According to EAM (force field), MoW<sub>4</sub> in R-3m, #166 (+1% biaxial strain in the (0001) plane) has a lowest zone-centre optic mode frequency (negative when imaginary) of 144.8 1/cm.

According to DFT (r2SCAN), AlB2 in P6/mmm has a theoretical bandgap energy of 0.00 eV.

At the PBE+D3(BJ) level, NiTa<sub>4</sub>S<sub>8</sub> in P-3m1, #164 shows a density of electronic states g(E) within roughly 0.4 eV on either side of the Fermi level of 0.561 states/eV per atom.

According to rev-vdW-DF2, SnBaO<sub>2</sub> in P4mm, #99 has a volume of 18.5 Å³ per atom.

At the DFT (r2SCAN) level, AlIr<sub>4</sub>Ti in F-43m, #216 shows an E<sub>form</sub> of -0.22 eV/atom.

At the DFT (PBEsol) level, strontium titanate in Amm2, #38 (+1% biaxial strain in the (010) plane) shows an energy difference ΔE with respect to the unstrained lattice of 2.716 meV/atom and an avg. in-plane stress (+ = tension) of 3.568 GPa.

According to GW (G₀W₀@PBE), Al<sub>3</sub>ScB<sub>2</sub>N<sub>6</sub> in P3m1, #156 has a theoretical minimum direct band gap of 4.611 eV.

At the r²SCAN+rVV10 level, PtZrSe<sub>2</sub>Te<sub>2</sub> in P2/m, #10 (remark: doubtful: it includes the strain energy of another functional's geometry) shows an E<sub>form</sub> of -0.76 eV/atom.

According to DFT (r2SCAN), Al<sub>3</sub>Pt<sub>2</sub> in P-3m1, #164 has a unit-cell edge length a of 4.210 Å, a c lattice constant of 5.186 Å, a ρ<sub>calc</sub> of 9.827 g/cm³, a mean nearest-neighbour (NN) spacing of 2.511 Å, a smallest first-neighbour distance of aluminum of 2.493 Å and a d<sub>max</sub> from Al to its first coordination shell of 3.043 Å. In experiments on it, a = 4.209 Å (hexagonal). In experiments on Al3Pt2 (phase not stated), the density is 9.862 g/cm³ (phase stable below 1794 K, X-ray).

At the DFT (PBE) level, Cd<sub>2</sub>AsCl in P3m1, #156 (+2% biaxial strain in the (0001) plane, other dimensions held) shows an energy difference ΔE with respect to the unstrained lattice of 6.492 meV/atom and an avg. in-plane stress (+ = tension) of 1.551 GPa.

According to PET-OMat-S (machine-learned potential), CrMo<sub>3</sub>N<sub>4</sub> in P2/m, #10 (+2% biaxial strain in the (001) plane) has an energy difference ΔE with respect to the unstrained lattice of 11.80 meV/atom and an avg. in-plane stress (+ = tension) of 9.326 GPa.

At the DFT (PBEsol) level, AlGa<sub>3</sub>P<sub>3</sub>As in R3m, #160 (-1.5% biaxial strain in the (11-20) plane) shows a unit-cell edge length a of 3.853 Å, a c lattice constant of 37.54 Å, a ρ<sub>calc</sub> of 4.121 g/cm³, a mean nearest-neighbour (NN) spacing of 2.344 Å, a smallest first-neighbour distance of arsenic of 2.390 Å and a d<sub>max</sub> from As to its first coordination shell of 2.421 Å.